Computed values

| compound | symmetry | system | functional | remark | result |
|---|---|---|---|---|---|
| BeAg2SiSe4 | I-4, tetragonal | - | DFT-PBEsol | - | Hill-averaged shear modulus G_H 20.10 GPa; polycrystalline Young's modulus (Hill) 54.74 GPa; c11 91.07 GPa; c12 58.44 GPa |
| BaZnAlSi2 | I-4m2, tetragonal | neutral silicon monovacancy, 25-atom cell, μ_i = μ_i(pure element) | DFT-r2SCAN | - | formation energy E_f 1.00 eV |
| CdSnSe2 | P-1, triclinic | neutral cadmium on the tin site (site 2 of 2), 24-atom cell, μ_i = μ_i(pure element) | DFT (LDA) | doubtful: it includes the strain energy of another functional's geometry | formation energy E_f 0.10 eV |
| Cd3Zn2S2Te3(11-20) surface | R3m, rhombohedral | 6.4 Å thick | DFT-PBEsol | - | surface energy per unit area 0.25 J/m² |
| HfNiCuIn | F-43m, cubic | hafnium-site scandium, 1/8 substitution | BLYP | doubtful: it includes the strain energy of another functional's geometry | ΔE_sub -0.51 eV |
| CuGaSn | R-3m, rhombohedral | - | DFT-r2SCAN | - | lattice parameter a 4.312 angstrom; lattice parameter c 21.21 angstrom; theoretical density 7.353 g/cm³; mean nearest-neighbour distance 2.524 angstrom; minimum atomic pair distance r_min 2.465 angstrom |
| Fe4Al3 | I4/mmm | - | rev-vdW-DF2 | doubtful: it includes the strain energy of another functional's geometry | E_f -0.22 eV atom⁻¹ |
| Fe3Te4 | R-3, rhombohedral | tellurium-site chlorine (3-fold site), 1/16 substitution | DFT-PBEsol | - | density of electronic states g(E) within roughly 0.4 eV on either side of the Fermi level 0.739 states/eV per atom; spin polarization ratio near the Fermi energy 23.97 %; cell spin magnetic moment 17.57 Bohr magnetons; largest single-site spin moment (m_max) 1.928 Bohr magnetons |
| HfNb2Ga2(100) surface | P4/mbm, tetragonal | 7.0 Å thick | DFT-r2SCAN | - | surface energy per unit area 2.63 J/m² |
| WRh8 | - | (110) film, about 11 Å thick ({100} on the underlying cubic axes), with Pt for the outermost Rh | DFT (LDA) | - | work function φ 5.62 eV |
| Mn2CoRh5Al8 | I4/mmm | - | DFT-r2SCAN | - | density of electronic states g(E) within roughly 0.4 eV on either side of the Fermi level 0.325 states/eV per atom; spin polarization ratio near the Fermi energy 17.43 %; largest single-site spin moment (m_max) 2.693 Bohr magnetons |
| MgCdZnHgS4 | I-4, tetragonal | - | DFT-PBEsol | - | electron effective mass 0.15 m₀ |
| InAlPSb(11-20) surface | P3m1, trigonal | 10.6 Å thick | DFT-HSE06 | - | electron affinity (EA) 3.74 eV |
| TiIrAu | - | (100) thin film, ≈13-Å-thick layer with the outermost Au substituted by Cu, indices in the ordered crystal's lattice basis | DFT-PBEsol | - | density of electronic states g(E) within roughly 0.2 eV on either side of the Fermi level 0.827 states/eV per atom |
| 6R-TaS2 | R3m, rhombohedral | tantalum-site hafnium (site 1 of 2), 1/8 substitution | HISS | doubtful: the cells may differ in a second way, such as a distortion that only some of them made, so their differences needn't come from the stated change | density of electronic states g(E) within roughly 0.4 eV on either side of the Fermi level 0.318 states/eV per atom |
| Zr3Sn(111) surface | Pm-3m, cubic | 7.6 Å thick | r2SCAN+SOC | - | density of electronic states g(E) within roughly 0.2 eV on either side of the Fermi level 1.315 states/eV per atom |
| KFeAgF6 | C2, monoclinic | - | HSE12 | - | total magnetic moment per atom 0.44 Bohr magnetons per atom |
| ScInAl | P-6m2, hexagonal | neutral indium on the aluminum site, 36-atom simulation cell | DFT-HSE06 | - | density of electronic states g(E) within roughly 0.4 eV on either side of the Fermi level 0.353 states/eV per atom |
| Ba2Ag2S2Se | C2/m, monoclinic | - | PET-OMat-S+D3(BJ) (machine-learned potential) | - | Hill-averaged shear modulus G_H 18.49 GPa; polycrystalline Young's modulus (Hill) 48.68 GPa; ν_H 0.316; polycrystalline longitudinal sound velocity 3.580 km s⁻¹; polycrystalline shear wave velocity 1.856 km s⁻¹; Debye temperature derived from elastic moduli 203.7 K |
| Ga5PAs3Sb | Cm | (010) surface, 6.0 Å film | DFT-HSE06 | - | surface energy per unit area 0.68 J/m² |
| SrAgCu(11-20) surface | P-6m2, hexagonal | 11.2 Å thick | DFT (LDA) | - | calculated E_g 0.00 eV |
| CsC2N5(001) surface | C2/c, monoclinic | 6.0 Å thick | DFT-HSE06 | - | electron affinity (EA) 1.37 eV |
| In2GaTe3(100) surface | C2/m, monoclinic | 12.8 Å thick | DFT-PBEsol | - | surface energy per unit area 0.31 J/m² |
| La2AgSn2 | - | (100) thin film, ≈8-Å-thick layer with the outermost La substituted by Y, indices in the ordered crystal's lattice basis | DFT-PBEsol | - | mean nearest-neighbour distance 3.014 angstrom; thickness between the outermost atoms 6.210 angstrom; distance from a substituted site to the nearest host atom in the film 3.113 angstrom |